Ca₄Cu₄SbAs₃ (I4mm) was studied in HSE06, where its energy of mixing from CaCuAs and CaCuSb in the P4/nmm structure equals 13.66 meV/atom.